Calculated properties

At the RPBE//rev-vdW-DF2 level, the reaction Ru(Me-amd)2(CO)2* → Ru(CH3NC(CH3)NCH2)(Me-amd)(CO)2* + H* on Ru(10-15) precovered with 5.9 Al per nm² (1.69 nm² cell, Me-amd: N,N'-dimethylacetamidinate) shows an activation energy from the adsorbed reactant of 0.84 eV and an ETS − E(gas-phase reactant) of -0.20 eV. At the DFT (r2SCAN) level, Hf diffusion via vacancies in orthorhombic MoN in Pnma (on the Mo site, paired with a V_Mo, axes b < c < a) (remark: not checked against measurements; the perfect host can distort, which makes this less sure; a structure wasn't relaxed in its final electronic state) shows a solute–vacancy binding enthalpy at 0 K (positive when the pair is bound) of 0.67 eV. At the rev-vdW-DF2//r²SCAN+rVV10 level, the reaction Ge2H5* → GeH2* + GeH3* (decomposition of an adsorbed fragment; the group's GeH3 moves to a surface Ge atom that is three or more bonds from its site, and its Ge atom bonds to a surface Ge atom that is bonded to its site) at the two atoms of one dimer (Ge-Ge2H5 and Ge-H) on otherwise clean silicon (001)-(2×1) surface whose top atomic layer is germanium (surface supercell of 2.36 nm²) (remark: not checked against measurements; the reference surface relaxed to a lower form) shows a reaction energy into the product at the optimal site identified of -0.30 eV. At the r²SCAN+rVV10 level, Pca2₁ ZrO2 with 6.25% Sn on the cation sites (uniform switching with polar-spacer interchange, (001) film, ε_biax = +2%, one quasirandom Zr30Sn2O64 cell) shows a mean anion–cation relative displacement of 0.482 angstrom and an effective charge of an anion over its travel of -1.87 e. At the transition-state theory with Eckart tunneling on r²SCAN-D4//ωB97X-D3(BJ) level, the gas-phase reaction Hf(CH3)2Cp2 + Si(NH2)4 → Hf(CH3)2(NH2)Cp + Si(NH2)3(cyclo[CHCHCHCHCH]) (second reactant: a molecular model of an amino group; surface modeled: silicon nitride) (remark: not checked against measurements; another of the model's groups binds in the highest saddle, which may lie too low; a lower saddle may exist) shows a log10 of the bimolecular rate constant in cm³/(molecule·s) at 100 °C (high-pressure limit) of -34.9, a log10 of the bimolecular rate constant in cm³/(molecule·s) at 200 °C (high-pressure limit) of -31.0, a log10 of the bimolecular rate constant in cm³/(molecule·s) at 300 °C (high-pressure limit) of -28.5 and a log10 of the bimolecular rate constant in cm³/(molecule·s) at 400 °C (high-pressure limit) of -26.7. According to harmonic transition-state theory on RPBE//rev-vdW-DF2, the decomposition of surface-bound CCCH2CH2C(O)O to surface-bound CCCH2CHC(O)O and hydrogen adatom on Ir(100) has a log10 k_fwd (s⁻¹) at 200 °C of -0.2, a log10 k_fwd (s⁻¹) at 300 °C of 2.0, a log10 k_fwd (s⁻¹) at 400 °C of 3.6 and a log10 of the backward rate constant in site⁻¹ s⁻¹ at 300 °C and unit coverages of 5.1. According to r²SCAN ΔSCF, an In atom (neighbours O at 2.02, 2.04, 2.07, 2.18 and 2.40 Å; nearest metal Ga at 2.90 Å; 2.54 Å from the defect) at an O vacancy (charge +2; the missing O was bonded to 1 In and 2 Ga; nearest metals Ga at 2.4 Å, In at 2.5 Å, Ga at 3.4 Å, In at 3.4 Å and Ga at 3.4 Å) in In-Ga-Zn oxide (amorphous, 2:3:1 metal atomic ratio) (remark: not checked against measurements; a learned potential made the glass; includes a lasting rearrangement of the glass; without the cell's charged background, about 0.2 eV higher per unit of positive charge) has an In 3d core-level binding energy shift relative to the In average in the defect-free film of 0.33 eV. According to HSE06 on r²SCAN geometries, a Zn atom (bonded to 5 O; 2.44 Å from the defect) at interstitial H (charge -1; as a hydroxyl; nearest metals Zn at 2.4 Å, Ga at 2.4 Å, Zn at 2.4 Å, Zn at 2.7 Å and Ga at 3.1 Å) in amorphous In-Ga-Zn oxide (In:Ga:Zn = 2:1:3) (remark: such values missed their lab check; a learned potential made the glass; it may ionize in a larger cell; metals trap two of the electrons, and in HSE06 such forms are almost never as stable as charge +1) has a C_Q(⁶⁷Zn) of -10.0 MHz. According to HSE06 on r²SCAN geometries, an In atom (bonded to 6 O; 3.05 Å from the defect) at interstitial H (charge +1; as a hydroxyl; nearest metals In at 2.5 Å, In at 2.7 Å, In at 2.9 Å, In at 3.0 Å and In at 3.1 Å) in amorphous In-Ga oxide (In:Ga = 3:1) (remark: such values missed their lab check, which had only other elements; a learned potential made the glass; the sign means little, as η is near 1) has a ¹¹⁵In quadrupolar coupling constant C_Q of -198 MHz. According to rev-vdW-DF2//r²SCAN+rVV10, the reaction Sn* + 4 F* + CF3COOH(g) → Sn vacancy + SnF3(CF3COO)(g) + HF(g) at a top Sn atom (originally bonded to 5 O and 1 F) on rutile-structured SnO2(110) after surface fluorination to 9.3 F/nm² (cell area 1.29 nm²) (remark: r2SCAN+rVV10 missed its lab check on which materials etch; sensitive to the slab's thickness) has an overall reaction energy per atom removed of 4.66 eV. At the DFT (r2SCAN) level, Mg on Ga's site with added H near the interface of amorphous Al2O3 on β-Ga2O3(-201) (2.2 Å into the β-Ga2O3 from interface 1) (remark: one site in one model; its depth differs with its charge; not checked against measurements) shows a passivation reaction energy (negative if exothermic) exchanging atoms with H2 molecules (Fermi level at mid-gap of β-Ga2O3) of -1.25 eV. According to a mean-field microkinetic model on RPBE//rev-vdW-DF2 (worse than guessing on published processes), thermal ALD of CuAl on Al/Cu-terminated η2-CuAl(001) (axes b < c < a) from [Cu(Me-amd)]2, then Al(CH3)3, then H2 (doses: 10 Pa for 2 s then 100 Pa for 10 s then 100 Pa for 10 s, with 5 s purges, Me-amd: N,N'-dimethylacetamidinate) (remark: this model missed its lab check; growth from the precursor alone may be false; the precursor already loosens a ligand as it lands; the model has no sink for the precursor's carbon, so any that stays limits growth; saturation is unsure, as dense layers rebuild the surface; unlimited, CVD-like growth from an endless supply of gas, with solid C favoured) has a net Al gain per ALD cycle at a substrate temperature of 400 °C of 170 atoms/nm² and a net Cu gain per ALD cycle at a substrate temperature of 400 °C of 230 atoms/nm². At the r²SCAN+rVV10 level, Sb2Te3 in R-3m (tetradymite structure, in tension along [0001], other stresses relaxed) shows an E (small strain) of 25.3 GPa. At the HSE06 on r²SCAN geometries level, a Ga atom (bonded to 4 O; to 5 O without the defect; 3.45 Å from the defect) at interstitial H (charge +1; as a hydroxyl; nearest metals Ga at 2.3 Å, Zn at 2.4 Å, Zn at 2.8 Å, Ga at 3.0 Å and Ga at 3.3 Å) in amorphous Ga-Zn-O with Ga:Zn = 5:1 (remark: such values missed their lab check; a learned potential made the glass) shows a NQCC C_Q for Ga-71 of 31.8 MHz. According to LC-ωPBE-D3(BJ)/SMD//B3LYP-D4, two-HF cleavage of the B-O bond of the BSG cluster BF2-OSi(OH)3, aqueous phase (associative route in 1 M pre-associated etchant with 3 extra explicit solvent waters) (remark: this method missed its lab check; in ωB97M-V/SMD it lies below a neighboring minimum, so is no barrier from that side) has a Gibbs free energy of TS2 (2 H transfers) relative to the separated reactants at 25 °C of -27.3 kJ mol⁻¹. According to PBEsol + harmonic transition-state theory on rescaled r²SCAN geometries and vibrations, S migration by the interstitial mechanism in Ta2N in P-31m (at rest S takes a site of N and pushes that atom out, in the fastest direction, within the (001) plane) (remark: not checked against measurements; the lowest interstitial has a host atom off its site, which may take a high barrier to reach; in the undisturbed crystal it would dissolve less, bind to vacancies more strongly and perhaps move faster; one saddle of the network is mostly a move of host atoms, with an assumed prefactor; most of the impurity would be trapped at vacancies, so a measured diffusivity would be lower; reaching this path from the most stable site may cost more) has a common logarithm of the diffusion constant in m² s⁻¹ at 100 °C of -32.1, a common logarithm of the diffusion constant in m² s⁻¹ at 400 °C of -20.7, a common logarithm of the diffusion constant in m² s⁻¹ at 800 °C of -15.3, an Arrhenius activation energy Ea of diffusion at 400 °C of 1.91 eV and a log10 D0 (D0 in m²/s, T = 400 °C) of -6.4. At the DD-PBE0 on HSE06 geometries level, Co_Mg in cubic MgO in Fm-3m (charge -1, spin 1, about Oh symmetry, nucleus: Co with 6 O at 2.21 Å, part of the defect and with the most spin) (remark: transition-metal guests' couplings missed their lab check; the orbital term is left out, and may be large) shows a ⁵⁹Co isotropic hyperfine parameter a of -194 MHz and a b(⁵⁹Co) (defined by A∥ = a + 2b) of 0.00 MHz. According to r²SCAN+rVV10, the reaction SiH2CH3* + H* → SiH2* + CH4(g) (elimination from an adsorbed fragment; the group's CH3 leaves with the other site's H) at the two atoms of one dimer (Ge-SiH2CH3 and Ge-H) on Ge(001)-(2×1):H surface, apart from the reacting sites (surface supercell of 2.56 nm²) has a d(C–H) at the TS (bond formed) of 1.26 angstrom, a transition-state interatomic distance of the Si–C bond broken in the reaction of 2.13 angstrom, a transition-state interatomic distance of the Ge–H bond broken in the reaction of 2.07 angstrom and a lower bound on ν_imag at the transition state of 670 cm⁻¹. According to PBEsol on HSE06 geometries, Hf_Al–Si_Al in theta-Al2O3 (charge -1, spin 1/2, on the Al site with 4 O at a mean 1.77 Å and the Al site with 6 O at a mean 1.93 Å, about Cs symmetry, nucleus: O with 3 Al at 1.78 to 1.82 Å, 3.31 Å from the atom with the most spin) has a Fermi contact hyperfine coupling a_iso of ¹⁷O of -105 MHz, an axial component of the ¹⁷O hyperfine tensor, (A∥ − A_iso)/2 of -10.0 MHz, an eQV_zz/h at the ¹⁷O nucleus of 3.21 MHz and a site spin magnetisation (Voronoi-cell integration) of 0.081 electrons. According to r²SCAN+rVV10, the etch step (*O)3SiF + HCl(g) + NH3(g) → (*O)2SiClF + *OH + NH3(g) (HCl breaking the Si-O back bond, with NH3 as the proton's relay) on low-cristobalite SiO2(101) carrying 4.9 single silanol (≡Si–OH) sites per nm² (in-plane cell area of 1.63 nm²) (remark: a proton is already shared or passed in the adsorbed state; the saddle covers only a later part of the step) has a ZPE correction to the activation energy from the adsorbed state of -0.11 eV. According to LAK with a full core hole on r²SCAN geometries, an O atom (neighbours Ga at 1.94 Å (which has 4 O), Zn at 2.00 Å (5 O), Zn at 2.03 Å (4 O), In at 2.17 Å (5 O); 2.52 Å from the defect) at an O vacancy (charge +2; the missing O was bonded to 1 In, 1 Ga and 2 Zn; nearest metals Ga at 2.2 Å, Zn at 2.2 Å, Zn at 2.3 Å, In at 2.5 Å and Zn at 2.9 Å) in amorphous In-Ga-Zn oxide (In:Ga:Zn = 1:3:6) (1 eV broadening, energy scale calibrated to ZnO's measured peak) (remark: such values missed their lab check; a learned potential made the glass) has a leading-edge position of the O K-edge XAS at σ_abs = 0.25 Mb of 532.27 eV, a normalized first moment of the O K-edge XAS spectrum over 528–548 eV of 538.43 eV, an E_peak (O K-edge XAS, peak 1 of 3) of 533.8 eV, an E_peak (O K-edge XAS, 2nd of 3 peaks) of 535.2 eV and a hν at O K-edge XAS peak 3 of 3 of 543.6 eV. At the r²SCAN molecular dynamics level, one impact of a neutral 25 eV Ar atom on hydroxylated monoclinic HfO2(-111), with 2.3 terminal OH, 2.3 bridging OH and 2.3 H2O per nm² (target at 0 K, bombarded at normal incidence, line of incidence 1.16 Å from H (0.2 Å above the surface) and 1.18 Å from O (0.3 Å deep), depth zero at the highest host atom, negative on the vacuum side) (remark: the total energy wasn't well conserved; one trajectory, not a mean) shows an Ek(slab) after 129.5 fs of 7.59 eV, an Ek(slab) after 170.2 fs of 6.88 eV and an Ek(slab) after 454 fs of 6.56 eV. According to HSE06 on r²SCAN geometries, a Ga atom (bonded to 4 O; 3.26 Å from the defect) at an O vacancy holding one H (charge -1; as H on metal; the missing O was bonded to 1 In, 2 Ga and 1 Zn; nearest metals Zn at 1.9 Å, Ga at 1.9 Å, In at 2.5 Å, Ga at 2.9 Å and Ga at 3.1 Å) in InGaZnO4 (amorphous) (remark: such values missed their lab check; a learned potential made the glass; it may ionize in a larger cell; metals trap two of the electrons, and in HSE06 such forms are almost never as stable as charge +1; includes a lasting rearrangement of the glass; the sign means little, as η is near 1) has a NQCC C_Q for Ga-71 of -8.5 MHz. At the RPBE level, Nb self-diffusion in bulk bcc Nb (remark: the same calculation in r2SCAN missed its lab check) shows a vacancy formation energy of Nb of 2.64 eV and a Nb self-interstitial formation energy of 3.93 eV. At the PBEsol on HSE06 geometries level, Be on Si's site next to Ti on Si's site in 4H-SiC in P63mc (4H polytype, charge 0, spin 1, on the hexagonal site of Si and the quasi-cubic site of Si, about Cs symmetry, nucleus: C with 4 Si at 1.89 to 1.90 Å, 3.01 Å from the atom with the most spin, mean of 2 alike) shows an isotropic ¹³C hyperfine coupling constant of 3.00 MHz, a ¹³C anisotropic hyperfine parameter b (A∥ = a + 2b) of 3.63 MHz and a site spin magnetisation (Voronoi-cell integration) of 0.070 electrons. According to r²SCAN with HSE06 band edges, Pb on Al's site in zinc-blende AlP in F-43m (with the pure elements as reservoirs) (remark: not checked against measurements) has a formation energy (EF = Eg/2) of 2.18 eV and a preferred defect charge q with the electron chemical potential at mid-gap of 1 e. According to LAK on r²SCAN geometries, an O atom (neighbours Ga at 1.85 Å (which has 4 O), Ga at 1.87 Å (3 O), Ga at 1.92 Å (4 O); 2.62 Å from the defect) at an O vacancy holding two H (charge 0; as two H on metals; the missing O was bonded to 3 Ga; nearest metals Ga at 1.9 Å, Ga at 2.0 Å, Ga at 2.1 Å, Ga at 3.7 Å and Ga at 3.9 Å) in amorphous In-Ga oxide (In:Ga = 1:5) (remark: such values missed their lab check; a learned potential made the glass) has a C_Q(¹⁷O) of 5.10 MHz and a quadrupole asymmetry parameter η of 0.28. According to HSE06 on r²SCAN geometries, an O atom (bonded to 2 Ga and 1 Zn; 2.48 Å from the defect) at interstitial H (charge -1; as H on metal; nearest metals Zn at 1.6 Å, Ga at 1.8 Å, Zn at 2.4 Å, Ga at 3.0 Å and Zn at 3.1 Å) in amorphous Ga-Zn-O with Ga:Zn = 1:1 (remark: such values missed their lab check; a learned potential made the glass; usually not the lowest form at this charge) has a C_Q(¹⁷O) of 4.73 MHz. At the ωB97M-V//ωB97X-D3(BJ) level, the gas-phase ligand exchange MoBr4 + SiH3N(CH3)2 → Mo(N(CH3)2)Br3 + SiH3Br shows an Eckart tunnelling correction κ for the highest-energy TS at 100 °C of 1, an Eckart tunnelling correction κ for the highest-energy TS at 200 °C of 1, an Eckart tunnelling correction κ for the highest-energy TS at 300 °C of 1 and an Eckart tunnelling correction κ for the highest-energy TS at 400 °C of 1. At the hybrid DFT (HSE06) level, substitutional Ga on the As site near the interface of Al0.25Ga0.75As grown pseudomorphically on GaAs(001) (0.9 Å inside the GaAs layer from interface no. 1, 4-fold Ga coordination) (remark: one site in one model; not converged with the cell's size; this method missed its lab check) shows a trap energy ET − EV for the +1/0 transition, with respect to the GaAs valence band of 0.03 eV, an energy from the +1/0 defect transition level up to the GaAs CBM of 1.22 eV, a trap energy ET − EV for the +1/0 transition, with respect to the Al0.25Ga0.75As valence band of 0.17 eV, an energy from the +1/0 defect transition level up to the Al0.25Ga0.75As CBM of 1.41 eV, a trap energy ET − EV for the 0/-1 transition, with respect to the GaAs valence band of 0.38 eV and an energy from the 0/-1 defect transition level up to the GaAs CBM of 0.87 eV. At the r²SCAN+rVV10//rev-vdW-DF2 level, NO on PF3/Mo(110) at a precoverage of 3.6 PF3/nm² (A = 1.12 nm²) (remark: the same calculation in rev-vdW-DF2 missed its lab check on clean surfaces) shows a binding energy to the surface (negative if bound) of -3.83 eV and a weakening of adsorption relative to the clean surface (positive if weaker) of 0.14 eV. According to RPBE//rev-vdW-DF2, the reaction Al(MeCp)Cl2* → AlCl2* + (MeCp)* on Al-terminated D023-ZrAl3(110) (remark: this method puts whole depositions too far uphill) has a reaction energy with each species adsorbed separately of -0.09 eV.